Calculated properties

Compound; Space group; Case; Theory; Incompressibility [GPa]
As2S2Se; R-3m, No. 166; -; rev-vdW-DF2; 41
Pd2Ga; C2/m, No. 12; -; r2SCAN; 160
Ta2Ir; I4/mmm, No. 139; -; PBEsol; 259
Nb2Ru3Co; R-3m, No. 166; -; MACE-MPA-0 (machine-learned potential); 235
Ti2HfC; P6_3/mmc, No. 194; -; HSE06; 145
Pb5Bi2OSe; P4/mmm, No. 123; -; PBEsol; 52
In3AlP3As; Pmm2; -; r2SCAN; 71
C5H5NTe3; P-1, No. 2; -; rVV10; 13
Cd2HgZn2Se5; R3m, No. 160; -; SevenNet-l3i5 (machine-learned potential); 48
TiPtS2Se2; P-3m1, No. 164; on the lattice of TiSnS2Se2; rev-vdW-DF2; 17
Hg4ZnSeTe4; Cm, No. 8; on the lattice of Cd4ZnSeTe4; r2SCAN; 45
Lu2SSe2; Immm, No. 71; -; PET-OMat-S (machine-learned potential); 46